Simulation summary

Task: estimate the r²SCAN+rVV10 result for C24H18BrCo2KO8 (space group P-1).
Answer: elastic constant C$_{45}$ -0.2 GPa, elastic constant C$_{46}$ -1.4 GPa and elastic constant C$_{56}$ 5.5 GPa

Task: estimate the r²SCAN+U result for Mg3Cr2O8 (space group C2221).
Answer: Curie temp. 85 K, mean-field critical temperature 143 K, asymptotic Curie temperature 143 K, bandwidth of the spin-wave dispersion 126 meV, magnon stiffness constant D 163 meV Å² and A$_{ex}$ 0.93 pJ/m

Task: estimate the DFT (r2SCAN) result for La$_{2}$Zn$_{3}$GaAl$_{4}$ (space group P-4m2).
Answer: mean imaginary dielectric constant ε₂ due to interband transitions at wavelengths of 800 to 2500 nm 39

Q: What does r²SCAN+rVV10 give for CsSeS (space group P-1)?
A: The E(VB) − E(VB−1) is 0.73 eV.